According to DFT-r2SCAN, orthorhombic Ca3Ni9Zn4In2 (space group Amm2) has a volume of 15.6 Å³/atom.